Sn2Pd4ScMg (space group #166)
functional: HSE06
mean density of states in a window of roughly ±0.2 eV centred on EF: 0.343 states/eV per atom

AlCo2Ir, (110) surface slab, thickness of about 7 Å, with substitution of the outermost Al by Ag
functional: SOGGA
mean density of states in a window of roughly ±0.2 eV centred on EF: 1.329 states/eV per atom
DOS spin polarization near EF: -23.97 %
largest on-site spin moment: 1.257 μ_B

Al2AuPtLa (space group #129), (100) surface plane, 6.6 Å slab
functional: PBEsol
mean density of states in a window of roughly ±0.2 eV centred on EF: 0.759 states/eV per atom

CrTaN (space group #157), (10-10) surface plane, 17.5 Å slab
functional: HSE06
remark: doubtful: a missing or small moment may come from starting with too little spin, or none
mean density of states in a window of roughly ±0.2 eV centred on EF: 0.462 states/eV per atom

In2Ti3 (space group #166), (0001) surface plane, 9.8 Å slab
functional: r2SCAN
mean density of states in a window of roughly ±0.2 eV centred on EF: 0.872 states/eV per atom
DOS spin polarization near EF: 9.39 %
largest on-site spin moment: 0.948 μ_B

AlSr (space group #166), (11-20) surface plane, 8.9 Å slab
functional: HSE03
mean density of states in a window of roughly ±0.2 eV centred on EF: 0.872 states/eV per atom

Fe3Co2 (space group I4/mmm), (001) surface, 14.1 Å film
functional: r2SCAN
mean density of states in a window of roughly ±0.2 eV centred on EF: 0.682 states/eV per atom
DOS spin polarization near EF: -56.92 %
largest on-site spin moment: 3.174 μ_B

In4ZrSc5 (space group #123), (110) surface plane, 9.3 Å slab
functional: PBEsol
mean density of states in a window of roughly ±0.2 eV centred on EF: 0.927 states/eV per atom

NbTa10 (space group #12), (001) surface plane, 7.1 Å slab
functional: rev-vdW-DF2
mean density of states in a window of roughly ±0.2 eV centred on EF: 1.025 states/eV per atom

NiPt2 (space group #139), (100) surface plane, 8.1 Å slab
functional: HSE06
mean density of states in a window of roughly ±0.2 eV centred on EF: 0.442 states/eV per atom
DOS spin polarization near EF: -46.73 %
largest on-site spin moment: 1.414 μ_B

ZnY6Se5 (space group #12), (010) surface plane, 18.2 Å slab
functional: LDA
mean density of states in a window of roughly ±0.2 eV centred on EF: 0.411 states/eV per atom

Al3Zn (space group #12), (010) surface plane, 7.0 Å slab
functional: HSE06
mean density of states in a window of roughly ±0.2 eV centred on EF: 0.365 states/eV per atom